Simulation summary

At the r2SCAN level, Ga2GeSe (space group I-42d, no. 122) (remark: doubtful) shows a directional harmonic mean hole mass ⟨1/mh*⟩⁻¹ of 0.132 m_0.
At the r2SCAN level, neutral antisite gold on the zinc sublattice (Au_Zn) in Mg2Sc2Au2AgZn (space group P-4m2, no. 115) (32-atom cell) shows an average displacement of first-nearest-neighbor atoms away from the defect site of -0.009 angstrom and a maximum host-atom displacement of 0.053 angstrom.